Simulation summary

Formula	Case	Functional	Remark	Et − Ev (-1/-2), a-Si3N4 [eV]
interstitial N near the interface of SiO2 on Si3N4	1.2 Å into the amorphous SiO2 from interface 1, bonded to 1 N at charge +3, bonded to 3 Si at charge -3	HISS	one site in one model; a metastable level in HSE06; includes a wider rearrangement of the stack; the defect moves or rebonds away from this site; its depth differs with its charge; the same calculation in HSE06 missed its lab check	4.32